KMnP (P4/nmm) by r2SCAN => rms displacement of K along c at 298 K 0.126 angstrom, u_rms of K perpendicular to c at 298 K 0.124 angstrom, rms displacement of Mn along c at 298 K 0.107 angstrom, u_rms of Mn perpendicular to c at 298 K 0.089 angstrom, rms displacement of P along c at 298 K 0.107 angstrom, u_rms of P perpendicular to c at 298 K 0.090 angstrom
Ba2HfTe2S2 (I4/mmm) by r²SCAN+rVV10 => rms displacement of Ba along c at 298 K 0.108 angstrom, u_rms of Ba perpendicular to c at 298 K 0.108 angstrom, rms displacement of Hf along c at 298 K 0.101 angstrom, u_rms of Hf perpendicular to c at 298 K 0.077 angstrom, rms displacement of Te along c at 298 K 0.087 angstrom, u_rms of Te perpendicular to c at 298 K 0.113 angstrom